We ran DFT-r2SCAN on the Hf-V-Ni compound Hf2V3Ni [R-3m, #166] and found that its absolute value of eQV_zz/h at the vanadium nucleus is 2.83 MHz, its highest nuclear quadrupole resonance frequency of vanadium is 0.603 MHz, its electric field gradient (EFG) Vzz at nickel nuclei is -1.72 ×10²¹ V/m², its EFG asymmetry parameter η at the Ni site is 0.00, its absolute value of eQV_zz/h at the nickel nucleus is 6.73 MHz and its highest nuclear quadrupole resonance frequency of nickel is 3.37 MHz. We ran r2SCAN+U on barium indium chromium oxide (BaInCr2O8) [P-3, #147] and found that its absolute value of eQV_zz/h at the indium nucleus is 103 MHz, its highest nuclear quadrupole resonance frequency of indium is 17.0 MHz, its electric field gradient (EFG) Vzz at chromium nuclei is 5.11 ×10²¹ V/m², its EFG asymmetry parameter η at the Cr site is 0.26, its absolute value of eQV_zz/h at the chromium nucleus is 18.5 MHz and its highest nuclear quadrupole resonance frequency of chromium is 9.37 MHz. When the Ca-La-Pd-Ga compound CaLaPdGa [Amm2, #38] is calculated with DFT-r2SCAN, the absolute value of eQV_zz/h at the lanthanum nucleus is 12.5 MHz, the highest nuclear quadrupole resonance frequency of lanthanum is 2.67 MHz, the electric field gradient (EFG) Vzz at palladium nuclei is 13.9 ×10²¹ V/m², the EFG asymmetry parameter η at the Pd site is 0.02, the absolute value of eQV_zz/h at the palladium nucleus is 221 MHz and the highest nuclear quadrupole resonance frequency of palladium is 66.4 MHz. We ran DFT-r2SCAN on CaRu2SiP [I4mm, #107] and found that its absolute value of eQV_zz/h at the ruthenium nucleus is 58.7 MHz, its highest nuclear quadrupole resonance frequency of ruthenium is 17.4 MHz, its electric field gradient (EFG) Vzz at silicon nuclei is 3.55 ×10²¹ V/m², its EFG asymmetry parameter η at the Si site is 0.00, its electric field gradient (EFG) Vzz at phosphorus nuclei is 3.09 ×10²¹ V/m² and its EFG asymmetry parameter η at the P site is 0.00.